First-principles data

Task: estimate the optB86b-vdW on r2SCAN geometries result for Cu impurity in tetragonal Ru$_{2}$Al$_{3}$ [I4/mmm, tetragonal] (rich limits from the elemental reference phases or the onset of spontaneous vacancy formation, neglecting secondary compound phases) (remark: the same calculation in r2SCAN missed its lab check; this route is in doubt).
Answer: equilibrium activation energy of diffusion by Ru vacancies, from its most stable site (Ru-rich) 5.84 eV, equilibrium activation energy of diffusion by Al vacancies, from its most stable site (Ru-rich) 2.66 eV, equilibrium activation energy of diffusion by Ru vacancies, from its most stable site (Al-rich) 3.55 eV and equilibrium activation energy of diffusion by Al vacancies, from its most stable site (Al-rich) 5.95 eV

Q: What does DD-PBE0 on HSE06 geometries give for Li on Zr's site in monoclinic ZrO2 [P21/c] (charge -2, spin 1/2, about C1 symmetry, nucleus: Zr with 7 O at 2.03 to 2.25 Å, 2.17 Å from the atom with the most spin) (remark: this charge is never the stable one; the sign means little, as η is near 1)?
A: The quadrupole coupling eQVzz/h of ⁹¹Zr is 12.6 MHz.

Task: estimate the ωB97M-V/SMD//B3LYP-D4 result for breaking of the Si-H bond of Si(OH)$_{3}$-H by HF$_{2}$⁻ ions accompanied by NH$_{4}$⁺ in aqueous solution (3 extra explicit H2O, [preassociated etchant] = 1 M, associative mechanism) (remark: this method missed its lab check; the change with temperature is unreliable).
Answer: Gibbs energy barrier at 80 °C (largest rise from the reactants or any minimum reached first) 71.5 kJ/mol and log10 of the Eyring rate per bond in s⁻¹ (80 °C, 1 mol/L of preassociated etchant) 2.3

Q: What does PBEsol on HSE06 geometries give for a Ga$_{Al}$-Mg$_{Al}$ pair in sapphire (Al$_{2}$O$_{3}$) (Q = +1, S = 1, ~C1)?
A: The net spin on all the Al atoms is -0.01 electrons, the net spin on all the Ga atoms is 0.00 electrons, the net spin on all the Mg atoms is 0.01 electrons and the net spin on all the O atoms is 2.01 electrons.